{"formula": "monoclinic HfO₂", "case": "lutetium-lithium pair (Lu_Hf–Liᵢ), charge +1, spin 1/2, about C1 symmetry, nucleus: Hf with 7 O at 2.04 to 2.22 Å, 2.14 Å from the atom with the most spin", "xc": "PBEsol on HSE06 geometries", "remark": "the isotropic part lacks core polarization", "isotropic ¹⁷⁷Hf hyperfine coupling a [MHz]": -12.4, "axial ¹⁷⁷Hf hyperfine coupling b (A∥ = a + 2b) [MHz]": -0.36}